Mo-Zn-Al compound MoZn5Al8 (space group I-4m2)
functional: r2SCAN meta-GGA
interband imaginary permittivity ε″ at 3 eV: 24
interband imaginary permittivity ε″ at 5 eV: 6.1

Nb-Pd-Pt compound Nb2Pd9Pt (space group P4/mmm)
functional: r2SCAN meta-GGA
interband imaginary permittivity ε″ at 3 eV: 23
interband imaginary permittivity ε″ at 5 eV: 6.0

Nb-V-Sn compound Nb6VSn (space group Pm-3)
functional: r2SCAN meta-GGA
interband imaginary permittivity ε″ at 3 eV: 18
interband imaginary permittivity ε″ at 5 eV: 10

Sc8C3OSe3 (space group R-3m)
functional: r2SCAN meta-GGA
interband imaginary permittivity ε″ at 3 eV: 7.8
interband imaginary permittivity ε″ at 5 eV: 8.2

Y-Mg-Ru compound Y2MgRu2 (space group P4/mbm)
functional: r2SCAN meta-GGA
interband imaginary permittivity ε″ at 0.5 eV: 43
interband imaginary permittivity ε″ at 0.75 eV: 43
interband imaginary permittivity ε″ at 1 eV: 39
interband imaginary permittivity ε″ at 1.25 eV: 31
interband imaginary permittivity ε″ at 1.5 eV: 29
interband imaginary permittivity ε″ at 2 eV: 27

palladium bismuth antimonide (PdBiSb) (space group F-43m)
functional: r²SCAN+rVV10
interband imaginary permittivity ε″ at 3 eV: 9.1
interband imaginary permittivity ε″ at 5 eV: 11

VIr2Pt (space group Ama2)
functional: r2SCAN meta-GGA
interband imaginary permittivity ε″ at 0.5 eV: 81
interband imaginary permittivity ε″ at 0.75 eV: 69
interband imaginary permittivity ε″ at 1 eV: 48
interband imaginary permittivity ε″ at 1.25 eV: 41
interband imaginary permittivity ε″ at 1.5 eV: 43
interband imaginary permittivity ε″ at 2 eV: 52

Hf-Ru-Zn compound HfRu2Zn (space group P4/mmm)
functional: r2SCAN meta-GGA
interband imaginary permittivity ε″ at 0.5 eV: 65
interband imaginary permittivity ε″ at 0.75 eV: 32
interband imaginary permittivity ε″ at 1 eV: 13
interband imaginary permittivity ε″ at 1.25 eV: 10
interband imaginary permittivity ε″ at 1.5 eV: 12
interband imaginary permittivity ε″ at 2 eV: 12